| Compound | System | Functional | Remark | Reaction energy per molecule (from the uncoated surface and the gas, negative if favourable) [eV] | Work function of the uncoated surface [eV] |
|---|---|---|---|---|---|
| bare Cu(111) | ordered monolayer of the carboxylic acid C9H18O2 (R-COOH → RCOO* + ½ H2, R = octyl), 4.55 molecules per nm², 1 per cell | BEEF-vdW on rev-vdW-DF2 geometries | not checked against measurements | -0.96 | 4.97 |